At the r2SCAN with HSE06 band edges level, Cdᵢ in CdK₂O₆Se₂ in R3̄m, No. 166 (remark: further charges may be stable) shows an ε(0/2+) − Ev of 3.18 eV and an Ec − ε(0/2+) of 2.29 eV.

At the HSE level, Va_{Ta} in AlO₄Ta in C2/m, No. 12 shows an ε(2−/−) − Ev of 2.82 eV and an Ec − ε(2−/−) of 2.92 eV.